Calculated properties

crystal, space group, system, theory, remark, result
ordered Sr0.25Ca0.75Zn2, P3m1, "neutral interstitial hydrogen atom (H_i), pure-element reservoirs, 36-atom supercell", HSE06, doubtful: it includes the strain energy of another functional's geometry, formation enthalpy 0.0 eV
RuCoCu2Al6, P3m1, -, PBEsol, -, incompressibility 133 GPa